* InGaZnO4 in the amorphous state, O atom (bonded to 2 In and 2 Zn at 1.92 to 2.17 Å), undefected host, quenched structure no. 4: HSE06 on r²SCAN geometries (remark: such values missed their lab check; a learned potential made the glass) oxygen-17 quadrupolar coupling C_Q 0.86 MHz